Calculated properties

The reaction Ru(tmm)(CO)3 → Ru(tmm)(CO)2* + CO (Ru(tmm)(CO)3 = tricarbonyl(trimethylenemethane)ruthenium) at a full inhibitor layer of 1,2,4-triazole (bound by triazole + OH* → C2H2N3* + H2O; 3.4 per nm²), less one molecule per cell, on amorphous SiO2 with 4.1 OH per nm² (1.45 nm² cell, gas at 10 Pa) was studied in transition-state theory on HSE06-D3(BJ)//r2SCAN+rVV10 (remark: not checked against measurements; one patch of a glass that a learned potential made; the slab has a lower form; with estimated vibrations), where its log10 of the rate constant of the reaction from the adsorbed state in s⁻¹ (250 °C) equals -6.6.
Within transition-state theory on optB88-vdW//r2SCAN+rVV10, the reaction CoCp(CO)2 → Co(C5H5)(CO)* + CO* (CoCp(CO)2 = dicarbonyl(cyclopentadienyl)cobalt) at a full inhibitor layer of (dimethylamino)trimethylsilane (bound by SiMe3(NMe2) → SiC5H14N* + ½ H2; 1.9 per nm²) on clean Ru(0001) surface (1.57 nm² surface unit cell, gas-phase pressure of 10 Pa) (remark: not checked against measurements; from a constrained structure, not a true saddle; the inhibitors move aside, over an unknown barrier; the top may be a constrained point on the way into the layer; with estimated vibrations) is found to have a log10 of the rate constant of the reaction from the adsorbed state in s⁻¹ (250 °C) of 2.8.